Computed values

Calculations on La on Hf's site next to Ta on Hf's site in HfZrO4 [Pc] (polar orthorhombic phase, Hf and Zr in alternate (001) planes, charge 0, atom: O with 1 Zr at 2.02 Å, 1 Hf at 2.05 Å and 1 La at 2.22 Å, 2.2 Å from the defect) with r2SCAN meta-GGA yield a ground-state Bader charge of O of -1.30 e and a defect-induced change in the Bader charge on oxygen of 0.02 e. Calculations on In on Hf's site next to Ti on Hf's site in monoclinic HfO2 [P21/c] (charge -1) with r2SCAN meta-GGA yield a Bader partial charge q on one oxygen atom lying 0.7 Å from the defect center of -1.19 e, a Bader partial charge q on one oxygen atom lying 2.3 Å from the defect center of -1.25 e, a Bader charge of one O atom 2.4 Å from the defect center (lower value of the 2 types at that distance) of -1.33 e, a net Bader charge of one oxygen atom located 2.4 Å from the center of the defect, for the higher-valued of 2 kinds of site there of -1.24 e, an average Bader charge of 2 O atoms 2.9 Å from the defect center of -1.31 e and a Bader partial charge q on one oxygen atom lying 3.0 Å from the defect center of -1.29 e.